Calculated properties

[r2SCAN+rVV10] InPSe3S (space group P1, triclinic): band gap pressure coefficient = -82.9 meV/GPa, calculated hydrostatic deformation potential of the gap (dE_g/dlnV) = 1.97 eV, calculated aV (lowest direct gap) = 0.45 eV, bulk modulus (K) = 23.8 GPa
[r2SCAN+U] GaFe2O4 (space group C2/c, monoclinic): band gap pressure coefficient = -7.6 meV/GPa, calculated hydrostatic deformation potential of the gap (dE_g/dlnV) = 1.49 eV, calculated aV (lowest direct gap) = 1.28 eV, d(log moment)/d(log volume) = 0.05, bulk modulus (K) = 197 GPa